Computed values

[DFT-LDA] Ni2Rh2Al5Si3 in Fmm2: calculated bandgap energy = 0.00 eV
[GGA-PBEsol] C12H8Br2AuN4 in P-1 (remark: doubtful: the average over energy may be far from the value at the Fermi level itself, and can even change the other way): density of states within about 0.4 eV of the Fermi energy = 0.107 states/eV per atom
[PBEsol+SOC] Sc2MnCuGe4 in Amm2: magnetization M = 0.14 Bohr magnetons per atom
[HSE] CdPb3SSe3 in Imm2, Imm2 order with 50% unlike pairs: median photon energy hν for optical transitions = 3.352 eV